Crystal  Case  Method  Remark  log10(k/s⁻¹) for barrier crossing at 25 °C  log10(k/s⁻¹) for barrier crossing at 250 °C  log10(k/s⁻¹) for barrier crossing at 600 °C
Si(111), with one H on each top Si atom  etch step (*Si)GeH2(OH) → *SiH + GeH(OH)(g) (GeH(OH) leaving), 1.15 nm² cell  transition-state theory on HSE06-D3(BJ)//r2SCAN+rVV10 with a ωB97M-V cluster correction  r2SCAN+rVV10 missed its lab check on barriers  -13.6  -2.2  3.9